DFT results

Task: estimate the HSE06-D3(BJ)//r2SCAN+rVV10 result for the etch step F2(g) → F (on a further Si) + F (on the site's neighbour Si), with the surface's As-Si and Si-Si parted (the first reaction of F2 near the Si-Si back bond of (*Si)2(*SiF)SiF; doped with As; As in place of a subsurface Si, two bonds from the site) on Si(100)-(2×1), with one F on each dimer atom (1.18 nm² cell) (remark: for very heavy doping, and the dopant's effect is uncertain by about 0.1 eV; its k-points omit Γ, so the gap may be too wide).
Answer: calculated thin-slab energy gap with the products still on the surface, taking surface states into account 1.49 eV